| crystal | space group | system | method | remark | WF [eV] | measured |
|---|---|---|---|---|---|---|
| ZrN | - | (10-10) film, about 8 Å thick, with Ta for the outermost Zr | hybrid DFT (HSE06) | doubtful: this k-mesh is coarse for a metal | 3.7 | - |
| CuInO2 | P3m1 | (11-20) surface, 8.6 Å film | r2SCAN+SOC | - | 4.8 | - |
| WC-type VN | P-6m2, no. 187 | (11-20) surface, slab thickness = 6.8 Å | WC | - | 3.8 | VN (Fm-3m): work function = 3.56 eV |
| MoGeSi | I4mm | (110) surface, 7.0 Å film | DFT (PBE) | - | 4.2 | - |
| TiSi | Cmmm, no. 65 | (100) surface, slab thickness = 10.9 Å | DFT (PBE) | - | 3.9 | - |
| B2 TiRu | Pm-3m, no. 221 | (110) surface, slab thickness = 6.5 Å | r2SCAN+rVV10 | - | 4.7 | - |
| CaN2 | I4/mmm | (100) surface, 5.4 Å film | DFT (PBE) | - | 2.6 | - |
| ordered InTe0.5Se0.5 | - | (110) slab, film thickness ~9 Å, {100}-oriented with respect to the parent cubic axes, La in place of the outermost In | r2SCAN+SOC | doubtful: the k-mesh, or the interpolation on it, may be too coarse | 3.6 | - |